WC in P-6m2, WC-type structure, under a constant hydrostatic pressure of 4 GPa, in tension along [2-1-10], other stresses relaxed, stress and strain counted from the hydrostatic state | r2SCAN | ΔH at tensile strain ε = 15%: 335.1 meV/atom | ΔH at tensile strain ε = 17.5%: 430.2 meV/atom | ΔH at tensile strain ε = 20%: 529.9 meV/atom | ΔH at tensile strain ε = 22.5%: 631.7 meV/atom | ΔH at tensile strain ε = 25%: 733.1 meV/atom | ΔH at tensile strain ε = 27.5%: 831.8 meV/atom